AlNbTi2 (Cmcm, no. 63) by DFT (r2SCAN) → mean imaginary part of the interband dielectric function from 800 to 2500 nm 47
ZnAu6Ti2 (C2/m, no. 12) by DFT (r2SCAN) → mean imaginary part of the interband dielectric function from 800 to 2500 nm 32
Pd7Mg3P2 (Cmmm, no. 65) by DFT (r2SCAN) → mean imaginary part of the interband dielectric function from 800 to 2500 nm 46
Ca3Pd7Zn2 (R-3m) by DFT (r2SCAN) → mean imaginary part of the interband dielectric function from 800 to 2500 nm 38